Computed values

Crystal, Case, Functional, Remark, Result
the gas-phase reaction AlCl2(OiPr) → AlCl(OiPr) + Cl, -, ωB97M(2)//PBE0-D3(BJ), not checked against measurements, bond dissociation energy at 298 K (as an enthalpy) 486.1 kJ/mol
gas-phase reaction CoCp(CO)(SMe2) → CoCp(SMe2) + CO, -, ωB97M(2)//PBE0-D3(BJ), this method missed its lab check; far from the other functionals; a ground state's spin is unsure, bond dissociation energy at 298 K (as an enthalpy) 293.2 kJ/mol
gas-phase reaction CoCl2(SMe2) → CoCl2 + Me2S, -, CCSD(T)//PBE0-D3(BJ), -, bond dissociation energy at 298 K (as an enthalpy) 91.4 kJ/mol
gas-phase reaction GaMe2(NH2) → GaMe(NH2) + Me, -, r2SCAN-D4//PBE0-D3(BJ), not checked against measurements, bond dissociation energy at 298 K (as an enthalpy) 297.0 kJ/mol
gas-phase reaction SbH2 → SbH + H, -, ωB97M(2)//PBE0-D3(BJ), -, bond dissociation energy at 298 K (as an enthalpy) 259.9 kJ/mol
gas-phase reaction In(dmp)3 → In(dmp)2 + dmp, dmp: 3-dimethylaminopropyl, ωB97M(2)//PBE0-D3(BJ), not checked against measurements, bond dissociation energy at 298 K (as an enthalpy) 276.3 kJ/mol
gas-phase reaction B(OEt)3 → B(OEt)2 + OEt, -, ωB97M-V//PBE0-D3(BJ), not checked against measurements, bond dissociation energy at 298 K (as an enthalpy) 566.2 kJ/mol; reaction free energy at 298 K and 1 bar 501 kJ/mol; reaction free energy at 500 K and 1 bar 455 kJ/mol; reaction free energy at 700 K and 1 bar 409 kJ/mol
gas-phase reaction SiH3(OSiMe3) → SiH3 + OSiMe3, -, r2SCAN-D4//PBE0-D3(BJ), not checked against measurements, bond dissociation energy at 298 K (as an enthalpy) 500.9 kJ/mol
gas-phase reaction Ga(NCO)3 → Ga(NCO)2 + NCO, -, CCSD(T)//PBE0-D3(BJ), not checked against measurements, bond dissociation energy at 298 K (as an enthalpy) 416.9 kJ/mol
gas-phase reaction MnCl(CO)5 → MnCl(CO)4 + CO, -, r2SCAN-D4//PBE0-D3(BJ), this method missed its lab check, bond dissociation energy at 298 K (as an enthalpy) 126.4 kJ/mol
gas-phase reaction P(SH)3 → P(SH)2 + SH, -, r2SCAN-D4//PBE0-D3(BJ), not checked against measurements, bond dissociation energy at 298 K (as an enthalpy) 244.2 kJ/mol
gas-phase reaction Sc(MeCp)3 → Sc(MeCp)2 + MeCp, -, ωB97M-V//PBE0-D3(BJ), not checked against measurements, bond dissociation energy at 298 K (as an enthalpy) 291.5 kJ/mol; reaction free energy at 298 K and 1 bar 226 kJ/mol; reaction free energy at 500 K and 1 bar 181 kJ/mol; reaction free energy at 700 K and 1 bar 136 kJ/mol